We ran PBEsol on BaSrAl4O4Se4 (C222) and found that its E_f is -1.92 eV atom⁻¹.

When AgIn (P4mm) (started as Cmm2) is calculated with r²SCAN, the E_f is 0.02 eV atom⁻¹.

When Al3Bi7In2Tl2 (R3m) is calculated with SevenNet-0 (machine-learned potential), the E_f is 0.10 eV atom⁻¹.

We ran LDA on CdCu2O3 (Pmmn) (remark: doubtful: it includes the strain energy of another functional's geometry) and found that its E_f is -0.91 eV atom⁻¹.

We ran HSE06 on Hf3Pd4Si4 (Immm) and found that its E_f is -0.97 eV atom⁻¹.

We ran PET-OMat-S (machine-learned potential) on HfScRu (Pmmm) and found that its E_f is -0.43 eV atom⁻¹.

When Ca3O9Ti2Zr (P-3m1) is calculated with HSE06 (remark: doubtful: it includes the strain energy of another functional's geometry), the E_f is -3.27 eV atom⁻¹.

When AgAuZn4Zr2 (Amm2) is calculated with MACE-MPA-0 (machine-learned potential), the E_f is -0.29 eV atom⁻¹.

When C3Lu2W2 (C2/m) is calculated with r²SCAN, the E_f is -0.46 eV atom⁻¹.

When Br6SnTi (Fm-3m) is calculated with SevenNet-0 (machine-learned potential), the E_f is -1.08 eV atom⁻¹.

When Sc2ZrPd (P4/mmm) is calculated with r²SCAN, the E_f is -0.45 eV atom⁻¹.

When Al3PtTi2 (P6_3/mmc) is calculated with MS-B86bl (remark: doubtful), the E_f is -0.73 eV atom⁻¹.